First-principles data

Task: estimate the SCAN+rVV10 result for Ca4Cd2AsPSb2 in Cm.
Answer: ΔE_mix vs. Cmc21 Ca2CdAsSb and Cmc21 Ca2CdPSb 0.800 meV/atom